Calculated properties

Task: estimate the HSE result for a LiUO3(11-20) slab [R3c] (5.4 Å film).
Answer: magnetic moment per atom 0.2 μB per atom

Q: What does r²SCAN give for a (10-10) film of CoPt (about 9 Å thick)?
A: The magnetic moment per atom is 1.2 μB per atom.

Task: estimate the HSE result for a FeCoPtNi(100) slab [I-4m2] (7.3 Å film) (remark: doubtful: the cells may be in different spin or electronic states, so their differences needn't come from the stated change).
Answer: magnetic moment per atom 1.6 μB per atom

In the lab, CoNi (Fm-3m) shows a saturation moment per atom of 1.2 μB (extrapolated to 0 K and infinite field, magnetic induction).
Task: estimate the LDA result for L10 CoNi [P4/mmm].
Answer: magnetic moment per atom 1.1 μB per atom